{"compound": "WMoS3Se", "space_group": "P3m1", "system": "neutral Mo vacancy, 24-atom cell, from the pure elements", "method": "PET-OMat-S+D3(BJ) (machine-learned potential)", "defect formation energy [eV]": 5.53}
{"compound": "CuAl", "space_group": "R-3m", "system": "neutral Va_Al, supercell size: 32 atoms, chemical potential limit: Al-rich", "method": "PET-MAD-S 1.6 (machine-learned potential)", "defect formation energy [eV]": 1.13}
{"compound": "Cu4SbAs", "space_group": "P4mm", "system": "neutral Va_Cu (next to 2 As, 8 Cu and 2 Sb), supercell size: 24 atoms, reference: pure elements", "method": "PBE", "remark": "doubtful: it includes the strain energy of another functional's geometry", "defect formation energy [eV]": -0.23}
{"compound": "Sn4Ge2Se3Te3", "space_group": "P3m1", "system": "neutral Va_Te (site 3 of 3), supercell size: 36 atoms, reference: pure elements", "method": "PBEsol", "defect formation energy [eV]": 2.00}
{"compound": "Al2SiO5", "space_group": "Pnnm", "system": "neutral O_i, supercell size: 32 atoms, reference: pure elements", "method": "MACE-MPA-0 (machine-learned potential)", "defect formation energy [eV]": 1.99}
{"compound": "A15 trichromium silicide", "system": "neutral Va_Si, supercell size: 32 atoms, chemical potential limit: Si-rich", "method": "LAK", "remark": "doubtful: it includes the strain energy of another functional's geometry", "defect formation energy [eV]": 3.87}
{"compound": "HgCdMg2Te4", "space_group": "P1", "system": "neutral Va_Te (next to 2 Cd and 2 Mg), supercell size: 32 atoms, reference: pure elements", "method": "PBEsol", "defect formation energy [eV]": 2.78}
{"compound": "Zr2TiHfSi4O16", "space_group": "C2", "system": "neutral Va_Si (site 1 of 3), supercell size: 24 atoms, reference: pure elements", "method": "r²SCAN+D3(BJ)-ATM", "defect formation energy [eV]": 13.85}